Crystal & Space group & Functional & Width of hyperbolic range [eV] & Mean interband ε2 from 800 to 2500 nm \\
\hline
La2PtCuAs2O2 & P-4m2 & r2SCAN & 1.23 & 6.2 \\
Ca2Co & I4/mmm & r2SCAN & 0.00 & 27 \\
Ag2ZnGa6 & C2/m & r2SCAN & 0.00 & 88 \\
Au6HfZn5 & P2/m & r2SCAN & 0.00 & 59 \\
Y3Ni7B2 & R-3m & r2SCAN & 0.00 & 37 \\
AuCu6Sn & P-6m2 & r2SCAN & 0.00 & 55 \\
LaC & C2/m & r2SCAN+rVV10 & 0.00 & 23 \\
InPd2Sn2 & Pmmn & r2SCAN & 0.00 & 39 \\